{"compound": "tetragonal ordered LiIn₀.₅Ga₀.₅Se₂", "space_group": "I4̄", "system": "at a pressure of 8 GPa", "method": "r2SCANh", "computed bandgap energy [eV]": 3.40}
{"compound": "monoclinic ordered ZnGeP₁.₅Sb₀.₅", "space_group": "C2", "system": "in the Zn₂Ge₂P₃As lattice", "method": "r2SCAN+SOC", "computed bandgap energy [eV]": 0.97}